Simulation summary

* gaseous Ge(MeCp)2, name: bis(methylcyclopentadienyl)germanium: binary-encounter-Bethe (BEB) theory on Hartree-Fock orbitals with an ωB97M-V threshold (remark: not checked against measurements) E(σ_max) for electron-impact ionization 70 eV
* gaseous GeH2MeCl, name: chloro(methyl)germane: binary-encounter-Bethe (BEB) theory on G0W0 levels//ωB97X-D3(BJ) (remark: not checked against measurements) E(σ_max) for electron-impact ionization 66 eV
* gaseous Si(nPr)F3, name: trifluoro(propyl)silane: binary-encounter-Bethe (BEB) theory on G0W0 levels//ωB97X-D3(BJ) (remark: not checked against measurements) E(σ_max) for electron-impact ionization 90 eV
* gaseous Si(SiCl3)Cl, name: chloro(trichlorosilyl)silicon: binary-encounter-Bethe (BEB) theory on G0W0 levels//ωB97X-D3(BJ) (remark: not checked against measurements) E(σ_max) for electron-impact ionization 64 eV
* gaseous In(OSiH3), name: (siloxo)indium: binary-encounter-Bethe (BEB) theory on G0W0 levels//ωB97X-D3(BJ) (remark: not checked against measurements) E(σ_max) for electron-impact ionization 73 eV
* gaseous SbI, name: antimony monoiodide: binary-encounter-Bethe (BEB) theory on G0W0 levels//ωB97X-D3(BJ) (remark: not checked against measurements) E(σ_max) for electron-impact ionization 48 eV
* gaseous GaClI2, name: chlorodiiodogallium: binary-encounter-Bethe (BEB) theory on G0W0 levels//ωB97X-D3(BJ) (remark: not checked against measurements) E(σ_max) for electron-impact ionization 60 eV
* gaseous SiHF2Br, name: bromodifluorosilane: binary-encounter-Bethe (BEB) theory on G0W0 levels//ωB97X-D3(BJ) (remark: not checked against measurements) E(σ_max) for electron-impact ionization 82 eV